non-crystalline In–Ga–Zn oxide with [In]:[Ga]:[Zn] = 10:1:1, O atom (bonded to 3 In; to 4 In without the defect; 1.80 Å from the defect) at interstitial H (charge -1; as a hydroxyl; nearest metals In at 2.6 Å, In at 2.6 Å, In at 2.8 Å, In at 2.9 Å and Zn at 2.9 Å); LAK on r²SCAN geometries (remark: such values missed their lab check; a learned potential made the glass; metals trap two of the electrons, and in HSE06 such forms are almost never as stable as charge +1; includes a lasting rearrangement of the glass); electric quadrupole coupling constant C_Q of the O-17 nucleus: 3.04 MHz
reaction Cu(acac)* → Cu(CH3C(O)CHC(CH2)O)* + H* on Al/Cu-terminated θ-CuAl2(101), acac: acetylacetonate; harmonic transition-state theory on RPBE//rev-vdW-DF2; log10 of the forward rate constant in s⁻¹ at 200 °C: -3.1; log10 of the forward rate constant in s⁻¹ at 300 °C: -0.6; log10 of the forward rate constant in s⁻¹ at 400 °C: 1.3
shorted FeCAP made of (001)-oriented Pca21 Hf0.5Zr0.5O2 and W(110) electrodes, 8 cation planes thick, ordered alloy, bcc W strained to fit the film, abrupt single-domain model, polarization counted from cubic fluorite, with Mg in place of all the outermost cations and 1 O removed for each outermost cation at its top interface, at the bottom electrode; PBEsol with a finer k-mesh on r²SCAN+rVV10 geometries (remark: the same calculation in r2SCAN+rVV10 missed its lab check; includes any change in the interface's bonding); change in electron Schottky barrier height on polarization reversal (P away from minus toward the electrode): -0.28 eV
amorphous indium-gallium oxide (3:1 In:Ga), O atom (neighbours In at 2.13 Å (which has 6 O), In at 2.21 Å (6 O), In at 2.31 Å (6 O), In at 2.64 Å (7 O)), defect-free, melt-quenched sample 8, broadened by 1 eV, energy scale aligned to the experimental peak of ZnO; LAK with a full core hole on r²SCAN geometries (remark: not checked against measurements; a learned potential made the glass); O K-edge absorption cross section at the 1st of 2 peaks: 1.12 Mb; O K-edge absorption cross section at the 2nd of 2 peaks: 0.79 Mb
Si at the [001] Σ13 (510) symmetric tilt grain boundary in bcc W, most energetically favourable site, 1 impurity atom per 0.77 nm²; DFT-r2SCAN; distance from the Si solute to the nearest W atom: 2.47 Å; Bader partial charge of the Si impurity atom: -0.75 e; V_Vor(Si solute): 12.7 Å^3
O interstitial near the amorphous HfO2/amorphous In2O3 interface, within amorphous In2O3, 6.9 Å off interface 1, attached to 2 O in charge state q = +2, to 4 In in charge state q = -2; DFT-HSE06 (remark: one site in one model; a metastable level; the glass itself may hold the carrier; its depth differs with its charge; this method missed its lab check; includes rebonding); ΔQ (+1/0): 14.1 amu^½ Å
fluorinated anatase TiO2(101), with 5.2 terminal F and 5.2 bridging F per nm², C atom (bonded to 3 H and C) of intact adsorbed EtOH, adsorbate coverage of 0.86 per nm²; HSE06 ΔSCF on r²SCAN+rVV10 geometries (remark: its lab check passed, but had no case like this); binding energy Eb of the carbon 1s level with respect to the vacuum level of the surface without adsorbates (calibrated to one measured line): 291.31 eV
α-quartz silica, Al–Sn complex (Al_Si–Sn_Si), charge 0, spin 1/2, about C1 symmetry, nucleus: Si with 4 O at 1.59 to 1.62 Å, 3.34 Å from the atom with the most spin; PBEsol on HSE06 geometries (remark: HSE06, which gave the structure, may spread the hole too far; the isotropic part lacks core polarization); ²⁹Si a_iso: 2.83 MHz; ²⁹Si anisotropic HFCC A_aniso (A∥ = A_iso + 2A_aniso): -0.33 MHz